r2SCAN run on ordered TiSi0.5Ge1.5 in Pm, No. 6 finished: atomic volume = 15.6 Å³ per atom
r2SCAN run on TiAuZn2 in F-43m finished: atomic volume = 15.3 Å³ per atom
r2SCAN run on Sc2Al3SiGe in Cm, No. 8 finished: atomic volume = 17.3 Å³ per atom
r2SCAN run on In3Al2Ga2P2As5 in Cm finished: atomic volume = 24.4 Å³ per atom